HSE gives Fe-site Ni in tetragonal ZnAuFe in P4/nmm (1 in 8) a substitution energy of -0.29 eV.
HSE gives In-site Pb in cubic InMg7 in Fm-3m (1 in 8) (remark: doubtful) a substitution energy of 0.09 eV.
GGA-PBEsol gives Ti-site In (site 1 of 2) in Ni3Ti-type Pt3Ti (1 in 8) a substitution energy of 2.36 eV.
GGA-PBEsol predicts that Zn-site Au in tetragonal ZnLa2BaO5 in I4/mcm (1 in 4) has a substitution energy of 4.10 eV.
r²SCAN gives As-site Ge in trigonal In6P4AsSb in P3m1 (1 in 4) (remark: doubtful) a substitution energy of 1.03 eV.
r2SCAN+rVV10 gives Fe substituting for Co in MgLa2CoC in P4/mmm (1 in 6) a substitution energy of 0.43 eV.
rVV10 gives Sr substituting for In (site 1 of 2) in In3Te4 in R-3m (1 in 12) a substitution energy of -2.13 eV.
HSE predicts that S substituting for B (site 3 of 3) in hP12-WB2 in P63/mmc (1 in 32) has a substitution energy of 3.24 eV.